rhombohedral NaBiSe$_2$ in R3m, (11$\bar{2}$0) slab, thickness t = 4.9 Å by PBE (remark: doubtful: it includes the strain energy of another functional's geometry) → surface energy 0.17 J/m2
TaNbO5 in Cm, (010) surface, 3.9 Å film by r2SCAN (remark: doubtful: it includes the strain energy of another functional's geometry) → surface energy 0.68 J/m2
rhombohedral ZnSiCS in R3m, (11$\bar{2}$0) slab, thickness t = 8.2 Å by PBEsol → surface energy 0.99 J/m2
rhombohedral yttrium orthoaluminate in R$\bar{3}$c, (11$\bar{2}$0) slab, thickness t = 5.3 Å by PBEsol → surface energy 1.34 J/m2